Simulation summary

Formula  Case  Functional  Remark  Ground-state C partial charge from intrinsic atomic orbitals [e]
SiO2 on the polar planes of SiC (4H polytype, model 4)  C atom (bonded to 1 N at 1.57 Å and 3 Si at 1.93 to 1.96 Å; bonded to the added N; 1.3 Å into the 4H-SiC from the interface at the Si face (0001) of 4H-SiC) at a C dangling bond (backed by three C, a C on a Si site of the top layer) with N in place of the C (charge 0; 0.9 Å into the 4H-SiC from the interface at the Si face (0001) of 4H-SiC) in a stack  HSE06 hybrid DFT  one small model of the interface  -0.67
Al2O3-covered 4H-SiC(0001)  C atom (bonded to 3 Si at 1.84 to 1.85 Å; 0.0 Å from the defect's centre; 1.1 Å into the 4H-SiC from the interface at the C face (000-1) of 4H-SiC) at a C dangling bond (backed by three Si) (charge 0; spin moment 1 μB; 1.1 Å into the 4H-SiC from the interface at the C face (000-1) of 4H-SiC) in a stack  HSE06 hybrid DFT  one small model of the interface  -0.82